formula	space group	functional	n(Cl 3p) per atom summed over filled states	normalized first moment of the occupied Cl 3p projected density of states about the VBM [eV]
Ca2MgCl6	C2/m	r2SCAN+rVV10	5.7	-1.35